Compound	Case	Theory	Remark	O-C bond distance [Å]	O-Ni bond distance [Å]	Vertical position with respect to the top non-H surface atom prior to adsorption [Å]
α-cristobalite SiO2 (101) with silanol number αOH = 4.9 nm⁻² (single silanols)	O atom (in C5H7NiO2; bonded to C and Ni; one of 2 alike) of the adsorbed product of the step O-H* + Ni(acac)2 → O-Ni(acac)* + Hacac, coverage 0.61 per nm²	r2SCAN+rVV10	the product may have lower forms	1.27	1.91	2.5